When the Liᵢ-Oᵢ complex in c-Si (charge +1, Cs symmetry, local vibrational mode: the highest of 4) is calculated with r2SCAN, the mode frequency (harmonic) is 1039 cm-1, the ω_harm (64-site cell, 1 k-point) is 1056 cm-1 and the harmonic wavenumber after ¹⁶O → ¹⁸O isotopic substitution of the defect's oxygen is 991 cm-1.
We ran PBEsol on the band of the bend of NH bonded to three Al (the 3rd highest in wavenumber of 4 such; one mode per cell) at the reacting site after the step N-H* + SiMe3(NMe2) → N-SiMe3* + HNMe2 on AlN(101̄0) with NH₂ and H coadsorbed one per site on all first-layer Al and N atoms respectively (0.9 nm² cell) (remark: the product may have lower forms) and found that its harmonic normal-mode frequency is 922 cm-1.